Simulation summary

PET-OMat-S (machine-learned potential) run on MoSiC2 (P3m1), +0.8% biaxial strain in the (0001) plane (remark: without LO-TO splitting) finished: ω_max(Γ) = 764 cm^-1
revPBE run on NbW3S8 (P-6m2), +2.4% biaxial strain in the (0001) plane, other dimensions held (remark: doubtful: the average over energy may be far from the value at the Fermi level itself, and can even change the other way) finished: D(E) averaged from about 0.4 eV below to about 0.4 eV above E_F = 0.190 states/eV per atom
GGA-PBEsol run on tetragonal trizinc diphosphide finished: a = 7.986 angstrom, unit-cell parameter c = 11.22 angstrom, density ρ = 4.790 g/cm3, average nearest-neighbor distance ⟨d_NN⟩ = 2.342 angstrom, minimum first-shell coordination distance d_min of P = 2.316 angstrom, longest P–X distance (X = first-shell neighbor) = 2.555 angstrom; vs expt.: a = 8.1, c = 11.45 Å (tetragonal), density = 4.55 g/cm³ (tetragonal, 286 K)
r²SCAN run on Ge2ScGaTe5 (P3m1) (remark: doubtful: it includes the strain energy of another functional's geometry) finished: formation energy from the elements = -0.43 eV atom⁻¹